reaction Ru(cymene)(tmm)* + O* → Ru(cyclo[C(CH(CH3)2)CHCHC(CH2)CHCH])(tmm)* + OH* on Ru(0001) precovered with 5.0 O per nm², 1.59 nm² cell, cymene: p-cymene, tmm: trimethylenemethane; harmonic transition-state theory on RPBE//rev-vdW-DF2 (remark: may be too fast, as any rise to the separated fragments isn't counted); log10 of the forward rate constant in s⁻¹ (200 °C, per site at unit coverages): 2.0; log10 of the forward rate constant in s⁻¹ (300 °C, per site at unit coverages): 4.0; log10 of the forward rate constant in s⁻¹ (400 °C, per site at unit coverages): 5.4
the reaction C2H5* → CH3CH* + H* on Ir(100); harmonic transition-state theory on RPBE//rev-vdW-DF2; log10 of the forward rate constant in s⁻¹ (200 °C): 11.3; log10 of the forward rate constant in s⁻¹ (300 °C): 11.5; log10 of the forward rate constant in s⁻¹ (400 °C): 11.7; log10 of the backward rate constant in s⁻¹ (300 °C, per site at unit coverages): 7.8
CF3CHCHC(CF3)O* → CF3CCHC(CF3)O* + H* on θ-CuAl2(101) (Al/Cu-terminated); harmonic transition-state theory on rev-vdW-DF2 (remark: this method missed its lab check on barriers; the surface itself rearranges); log10 of the forward rate constant in s⁻¹ (200 °C): 0.6; log10 of the forward rate constant in s⁻¹ (300 °C): 2.8; log10 of the forward rate constant in s⁻¹ (400 °C): 4.4
the reaction Ni(acac)2* → Ni(acac)* + acac* on Al-terminated Ni2Al3(10-11), acac: acetylacetonate; harmonic transition-state theory on RPBE//rev-vdW-DF2; log10 of the forward rate constant in s⁻¹ (200 °C): 11.1; log10 of the forward rate constant in s⁻¹ (300 °C): 11.3; log10 of the forward rate constant in s⁻¹ (400 °C): 11.5; log10 of the backward rate constant in s⁻¹ (300 °C, per site at unit coverages): 0.8; log10 of the reaction probability per collision from the gas (300 °C): 0.0
the reaction MoOCl4* → MoOCl3* + Cl* on Mo(321) precovered with 16.2 B per nm², 1.11 nm² cell; harmonic transition-state theory on rev-vdW-DF2 (remark: this method missed its lab check on clean surfaces' barriers; it may split as it lands; the search may have missed a lower arrangement of the layer; may be too fast, as any rise to the separated fragments isn't counted); log10 of the forward rate constant in s⁻¹ (200 °C): 12.4; log10 of the forward rate constant in s⁻¹ (300 °C): 12.4; log10 of the forward rate constant in s⁻¹ (400 °C): 12.4
reaction Co(tmeda)Cl2* → Co(tmeda)Cl* + Cl* on Si-terminated CoSi2(111) precovered with 6.1 I per nm², 1.49 nm² cell, tmeda: tetramethylethylenediamine; harmonic transition-state theory on RPBE//rev-vdW-DF2 (remark: an adsorbed state may be short-lived; the layer rearranges into a higher form than its reference, and a lower one may exist; the search may have missed a lower arrangement of the layer; no saddle, and the path may rise further; may be too fast, as any rise to the separated fragments isn't counted; the reactant is unbound in this method, so this means little); log10 of the forward rate constant in s⁻¹ (200 °C): -10.8; log10 of the forward rate constant in s⁻¹ (300 °C): -6.8; log10 of the forward rate constant in s⁻¹ (400 °C): -4.0
Si3H8* → SiH3SiH2SiH2* + H* on Co/Si-terminated CoSi(100) with 3.4 preadsorbed CO per nm², 1.17 nm² surface supercell; harmonic transition-state theory on rev-vdW-DF2 (remark: this method missed its lab check on clean surfaces' barriers; it may split as it lands); log10 of the forward rate constant in s⁻¹ (200 °C): 12.2; log10 of the forward rate constant in s⁻¹ (300 °C): 12.5; log10 of the forward rate constant in s⁻¹ (400 °C): 12.7
SiH3Cl* → SiH2Cl* + H* on Ni/Si-terminated NiSi(111) with 1.9 acac per nm², 1.54 nm² cell, acac: acetylacetonate; harmonic transition-state theory on rev-vdW-DF2 (remark: this method missed its lab check on clean surfaces' barriers; getting through the layer probably has a higher barrier); log10 of the forward rate constant in s⁻¹ (200 °C): 11.9; log10 of the forward rate constant in s⁻¹ (300 °C): 12.0; log10 of the forward rate constant in s⁻¹ (400 °C): 12.0; log10 of the backward rate constant in s⁻¹ (300 °C, per site at unit coverages): 4.8; log10 of the reaction probability per collision from the gas (300 °C, if the layer doesn't block it): -0.2